Computed values

When Ga2SbP (P-4m2) is calculated with PBEsol, the volume is 24 Å³ per atom.

When ordered W0.25Mo0.75Se0.25Te1.75 (P3m1, no. 156) is calculated with r2SCAN+rVV10, the length of lattice vector a is 3.508 angstrom and the unit-cell parameter c is 28.14 angstrom.

When Na3N (P6/mmm) is calculated with r2SCAN, the near-Fermi-level density of states (DOS, window half-width ≈ 0.4 eV) is 0.105 states/eV per atom.

We ran PBE+D3 on a neutral Zn vacancy in zinc-blende ZnSe (F-43m) (32-atom cell) (remark: doubtful: the moment doesn't fit the electron count, so bands are partly filled on this k-mesh) and found that its net spin magnetic moment per cell is 0.886 μB and its largest on-site spin moment is 0.073 μB.

When a neutral Zr vacancy (site 1 of 2) in HfZr3O8 (I-42m) (24-atom cell, from the pure elements) is calculated with PBE (remark: doubtful), the formation energy is 15.9 eV.

We ran mBJ on In2AlScO6 (R3, no. 146) (remark: doubtful) and found that its m_h* (harmonic average over directions) is 3.304 m_e.

We ran rev-vdW-DF2 on a (11-20)-oriented Sn2SiGe3 surface (P3m1, no. 156) (H-passivated thin film, t = 8.4 Å) and found that its CBM depth below vacuum is 3.7 eV.

We ran PBE+D3(BJ) on a (001)-oriented clinopyroxene MgGeO3 surface (t_film = 7.7 Å) and found that its CBM depth below vacuum is 4.8 eV.

We ran r2SCAN on the (0001) surface of ω-Zr (P6/mmm) (5.2 Å film) and found that its near-Fermi-level density of states (DOS, window half-width ≈ 0.2 eV) is 1.355 states/eV per atom.

We ran PBE on the (100) surface of KAlF4 (I-4m2) (7.3 Å film) and found that its theoretical direct gap E_g,dir is 6.366 eV.

We ran PBEsol on a (10-10)-oriented Sn4Cu3Co surface (P-3m1, no. 164) (t_film = 10.4 Å) and found that its surface energy is 1.1 J/m².

We ran PBEsol on neutral Mo on the W site in MoW2Si6 (C222, no. 21) (36-atom supercell, referenced to the pure elements) (remark: doubtful: it includes the strain energy of another functional's geometry) and found that its formation energy is -0.6 eV.

We ran PBE+D3 on a neutral In vacancy in ZnGaInO4 (R3m, no. 160) (28-atom supercell, referenced to the pure elements) (remark: doubtful: it includes the strain energy of another functional's geometry) and found that its formation energy is 8.8 eV.

When neutral Si on the Ge site in GeSi2N4 (I-42d, no. 122) (28-atom supercell, referenced to the pure elements) is calculated with PBE, the formation energy is -2.3 eV.

When a sheet of bismuthinite (Bi2S3) (Pnma) (2 layers) is calculated with PBE+D3(BJ), the energy of cleavage is 0.7 J/m².

When a neutral vacancy in α-Bi (32-atom supercell, referenced to the pure elements) is calculated with PBE, the formation energy is 1.4 eV. In the lab, Bi (rhombohedral, R-3m) shows a vacancy formation energy of 0.35 eV.

We ran PBE on the (100) surface of Pb2SnSe3 (Immm) (8.5 Å film) and found that its CBM depth below vacuum is 3.5 eV.

When a neutral Te vacancy in LiSbTe2 (P-3m1, no. 164) (calculated in a cell of 36 atoms) is calculated with PBEsol, the mean outward relaxation of the nearest neighbours around the defect is -0.039 angstrom and the maximum displacement of a host atom from its unrelaxed position is 0.255 angstrom.

We ran LDA on a 2D form of ZrSe2 and found that its theoretical VBM–CBM gap is 0.3 eV.

We ran r2SCAN+SOC on a (001)-oriented Cu2Sb surface (P4/nmm, no. 129) (t_film = 12.3 Å) and found that its workfunction is 4.7 eV.

We ran LDA on a (110)-oriented InNa surface (Pm-3m, no. 221) (t_film = 10.7 Å) and found that its workfunction is 2.3 eV.

We ran PBEsol on a Si atom occupying an As lattice site in ordered Rb0.5K0.5AsF6 (P-1, no. 2) (1 of 4 replaced) and found that its net spin magnetic moment per cell is 1 μB and its largest on-site spin moment is 0.147 μB.

When a neutral Al vacancy (site 2 of 2) in AlGaN2 (P3m1) (32-atom cell) is calculated with r2SCAN, the net spin magnetic moment per cell is 3 μB and the largest on-site spin moment is 0.538 μB.

When a Sb atom occupying a Ge lattice site (4-fold site) in ordered Sn0.5Ge2Si0.5N4 (C2/m, no. 12) (1 of 8 replaced) is calculated with WC (remark: doubtful: it includes the strain energy of another functional's geometry), the ΔE_sub is 2.3 eV.